Compound	Symmetry	System	Method	Remark	Formation energy per atom [eV per atom]
Au4Pd3	Immm, orthorhombic	-	DFT-r2SCAN	-	-0.11
CaRh2B2	Fddd, orthorhombic	-	DFT-r2SCAN	-	-0.70
Fe3Pd2	P4/mmm, tetragonal	-	DFT-HSE06	doubtful: it includes the strain energy of another functional's geometry	-0.28
CoCu5Al	I4mm, tetragonal	-	DFT-HSE06	doubtful: it includes the strain energy of another functional's geometry	-0.03
ordered MoSe1.6Te0.4	Cm, monoclinic	ultrathin sheet, layer count 1	rVV10	-	-0.41
ordered MoAs0.25P1.75	P1, triclinic	-	PET-OMat-S (machine-learned potential)	-	-0.48
MgNi2Al	Fm-3m, cubic	-	DFT-r2SCAN	-	-0.40
AuSnInSe3	Cmcm	-	DFT-HSE06	-	-0.41
ordered TiAuAl0.5Ga1.5	Fmmm, orthorhombic	-	PET-MAD-S 1.6 (machine-learned potential)	-	-0.44
CsTl2NbTe4	I-42m	-	r2SCAN+SOC	doubtful: it includes the strain energy of another functional's geometry	-0.60
FeSeO4	Pmn21, orthorhombic	-	DFT-HSE06	not the ground state	-0.97
MgAsSe3	R-3, rhombohedral	-	PBEsol+D3	-	-0.51
K2Pb2Ge2O7	P-3, trigonal	-	mBEEF	-	-1.82
Zr4V8W4C5N3	Fmm2, orthorhombic	-	DFT-r2SCAN	-	-0.56
Ba2Mg2BiAsH2	P21/m	-	DFT-r2SCAN	-	-0.88
ordered AlAs0.2P0.6Sb0.2	Cm, monoclinic	-	DFT (LDA)	doubtful: it includes the strain energy of another functional's geometry	-0.46
NbRuNiAl	I-4m2, tetragonal	-	DFT-r2SCAN	-	-0.49
ordered Hf0.2Ti0.8N	I4/mmm, tetragonal	-	AM05	doubtful: it includes the strain energy of another functional's geometry	-2.03
Sr2YTaO6	I4/m, tetragonal	-	DFT-PBEsol	-	-3.28
Sn2TiS4Te2	C2/m, monoclinic	-	r2SCAN+D3(BJ)	-	-0.65
Hg6TeSSe4	Cm, monoclinic	-	SOGGA	-	-0.16
ZrNiGe	Pnma, orthorhombic	-	OFR2	doubtful: it includes the strain energy of another functional's geometry	-0.82
ordered Hf0.5Zr0.5TaW2C4	P-1, triclinic	-	DFT-r2SCAN	-	-0.42
Sr2AlBiO6	I4/m, tetragonal	-	DFT-PBEsol	-	-2.34
Ti4Pt5Zn	P4/mmm, tetragonal	-	DFT-r2SCAN	-	-0.92
LaCu2P2	P-3m1, trigonal	-	DFT-HSE06	doubtful: it includes the strain energy of another functional's geometry	-0.76
KCuTe	P-6m2	-	SevenNet-l3i5 (machine-learned potential)	-	-0.62
pyrochlore In2Ir2O7	-	-	SevenNet-l3i5 (machine-learned potential)	-	-1.16
V8AlGe2	C2/m, monoclinic	-	DFT-PBEsol	-	-0.26
Ir2Al8Ge	C2/m	-	WC	doubtful: it includes the strain energy of another functional's geometry	-0.47
HfTi2V2N5	I4/mmm, tetragonal	-	DFT-HSE06	doubtful: it includes the strain energy of another functional's geometry	-1.46
Mg2CdAg3Cu2	C222, orthorhombic	-	SevenNet-l3i5 (machine-learned potential)	-	-0.09